Computed values

crystal & space group & case & theory & remark & formation energy [eV per atom] & observed \\
\hline
BaCaCdPBi & Cmc2$_1$, No. 36 & - & HSE06 & - & -0.94 & - \\
Be$_2$SnPbSb$_4$ & I$\bar{4}$, No. 82 & - & r²SCAN & - & 0.01 & - \\
K2VBr6 & Fm-3m & - & LDA & doubtful: it includes the strain energy of another functional's geometry & -1.50 & - \\
Ca2PdPtIn & C2 & - & LDA & doubtful: it includes the strain energy of another functional's geometry & -0.82 & - \\
CdSiP2 & I-42d & - & HSE06 & doubtful: it includes the strain energy of another functional's geometry & -0.26 & formation enthalpy -108.8 kJ/mol \\
VSnS$_2$Se$_2$ & P2/m, No. 10 & 2D sheet, 1 layer thick & LDA & doubtful: it includes the strain energy of another functional's geometry & -0.47 & - \\
Ga$_2$SiTe & I$\bar{4}$2d, No. 122 & - & AM05 & doubtful: it includes the strain energy of another functional's geometry & -0.12 & - \\
Y2Pt6Si & C2/m & - & PBEsol & - & -1.07 & - \\
Bi2Se2Te & R3m & sheet, 1 layer & rVV10 & - & -0.25 & - \\
CdHg$_6$SeS$_6$ & Imm2, No. 44 & - & PET-OMat-S+D3(BJ) (machine-learned potential) & - & -0.25 & - \\
Rb$_3$OI & P6$_3$/mmc, No. 194 & - & r²SCAN+D4 & - & -1.45 & - \\
PtV2Te6 & C2/m & sheet, 1 layer & PET-OMat-S (machine-learned potential) & doubtful: it includes the strain energy of another functional's geometry & -0.33 & - \\